Computed values

rev-vdW-DF2 predicts that the band of the Hf-O stretch of OH bonded to Hf (the 3rd highest in wavenumber of 3 such; 2 modes per cell) at the reacting site before the step Hf-O-H* + SiCl4 → Hf-O-SiCl3* + HCl (earlier: HfCl4 binds at O-H and loses Cl as HCl, then H2O replaces the grafted group's Cl with OH, releasing HCl (three times)) on low-cristobalite SiO2(101) (single-silanol coverage: 4.9 nm⁻²) (1.6 nm² surface cell) has an average bond length for the stretching mode of 2.024 angstrom.
r2SCAN+rVV10 predicts that the band of the Si-H stretch of SiH3 bonded to Si (the higher in wavenumber of 2 such; one mode per cell) at the reacting site after the step Si2H6(g) → Si2H5* + H* (at the two atoms of one dimer (bare Si and bare C)) on clean Si(001)-2×1 (2.4 nm² cell) (remark: the product may have lower forms) has an average bond length for the stretching mode of 1.486 angstrom and a Cartesian harmonic force constant k coupling the two atoms along their bond of 16.4 eV/Å².